Simulation summary

rev-vdW-DF2 gives Cp adsorbed on Rh(111) precovered with 3.0 I per nm² (slab area 1.01 × 10⁻¹⁴ cm² per cell) (remark: this method missed its lab check on clean surfaces) an E_f (vs. CH4(g), H2(g)) of 3.76 eV and an adsorption energy relative to that on the clean surface (positive = destabilized) of 0.16 eV.

transition-state theory on ωB97M-V//r2SCAN+rVV10 predicts that (dimethylamino)trimethylsilane adsorbed on Si(100)-(2×1) with H-Si-Si-H surface dimers (one H per dimer atom) (surface cell area 1.18 nm², p = 10 Pa) (remark: not checked against measurements) has a log10 of the fractional coverage of physisorbed or chemisorbed intact molecules in equilibrium with the gas at 250 °C, not counting reactions of -8.5.

HSE06 predicts that monoclinic (P21/c) ZrO2 with Ga on 6.25% of the cation sites and F on 3.12% of the anion sites (stress-free, one quasi-random Zr30Ga2O62F2 cell) (remark: not checked against measurements) has a mean optical dielectric constant of 4.42.

HSE06-D3(BJ)//r2SCAN+rVV10 gives HfCl4 adsorbed on a full inhibitor layer of 1,2,4-triazole (bound by triazole + NH2* → C2H2N3* + NH3; 3.4 per nm²) on a-Si3N4 surface bearing 4.3 NH2 groups and 4.3 NH groups per nm² (1.16 nm² of surface per supercell) (remark: not checked against measurements; one patch of a glass that a learned potential made; the slab has a lower form) a molecular ΔE_ads (negative for binding) of -1.61 eV.

ωB97M-V//ωB97X-D3(BJ) gives gaseous Ir(C5Me5)(CO)2 (name: dicarbonyl(pentamethylcyclopentadienyl)iridium) (remark: not checked against measurements) a vertical ionization energy of 6.90 eV and a first adiabatic ionization energy of 6.64 eV.

RPBE ΔSCF on r2SCAN+rVV10 geometries gives a Zr atom (bonded to 4 O) of gaseous tetraisopropoxozirconium (Zr(OiPr)4) (isolated, in vacuum) (remark: its lab check passed, but lacked some of these elements; less sure for a transition metal in a compound) a XPS chemical shift of Zr 3d5/2 vs. Zr bonded to 4 Cl in ZrCl4(g) of -2.70 eV.

a collision-limit estimate on ωB97M(2)//PBE0-D3(BJ) gives the gas-phase reaction TiCl2(OH)2 → TiCl(OH)2 + Cl (remark: not checked against measurements) a log10 of an upper bound on the high-pressure rate constant in s⁻¹ at 200 °C of -26.2, a log10 of an upper bound on the high-pressure rate constant in s⁻¹ at 300 °C of -18.6 and a log10 of an upper bound on the high-pressure rate constant in s⁻¹ at 400 °C of -13.3.

r2SCAN + Boltzmann transport predicts that bcc Mo(100) roughened by 0.5 monolayer of its own atoms on random lattice sites and then under a thin melt-quenched MoO3 layer (layer of 43 atoms per nm², mean of 2 samples, 159 Å² surface cell) (remark: this method missed its lab check; a learned potential made the layer; the bare face reconstructs in this cell; a lower electronic state was found but not used) has a diffuse scattering fraction 1 - p (0 for specular scattering) of 0.710 and a (ρ − ρ_bulk)·d per surface of a thick film of 9.08 μΩ cm nm.

PBE0-D3(BJ)//ωB97X-D3(BJ) gives gaseous HfH (name: hafnium monohydride) (remark: not checked against measurements) a vertical EA of 0.47 eV, an adiabatic electron affinity (AEA) of 0.45 eV and a vertical electron detachment energy of the anion of 0.58 eV.

harmonic transition-state theory on rev-vdW-DF2 gives loss of one H from SiHOC(CH3)(CHC(CH3)(O))* to form SiOC(CH3)(CHC(CH3)(O))* and H* on cobalt (0001) (remark: this method missed its lab check on barriers) a decadic logarithm of the forward rate coefficient in s⁻¹ at 200 °C of 7.5, a decadic logarithm of the forward rate coefficient in s⁻¹ at 300 °C of 8.5, a decadic logarithm of the forward rate coefficient in s⁻¹ at 400 °C of 9.2 and a log10 of the reverse rate coefficient in s⁻¹ per surface site at 300 °C, for unit coverages of the reacting species of 8.4.

PBE0-D3(BJ) predicts that the gas-phase reaction SiH3OCH(CH2N(CH3)2)(CH3) → CH3N(CH3)CH2C(CH3)O + SiH4 has a modulus of the imaginary harmonic frequency of the transition structure of 538 cm^-1, a C-H separation at the saddle point for the dissociating bond of 1.632 Å, a Si-O separation at the saddle point for the dissociating bond of 2.34 Å and a Si-H bond length in the transition state (forming bond) of 1.632 Å.

rev-vdW-DF2 gives Ta(CH3)3 adsorbed on N-terminated ε-TaN(10-11) (remark: this method missed its lab check) an E_f [reference phases: Ta(s), CH4(g), H2(g)] of 0.53 eV.